Simulation summary

formula; symmetry; functional; remark; formation energy per atom [eV per atom]
SrAuSi3; I4mm; BLYP; doubtful: it includes the strain energy of another functional's geometry; -0.20
Ga3PAs2; Imm2; DFT-PBEsol; -; -0.34
WMoTe4; Pmn21; optB88-vdW; doubtful: it includes the strain energy of another functional's geometry; -0.13
O3-potassium chromium disulfide; -; DFT-r2SCAN; -; -1.25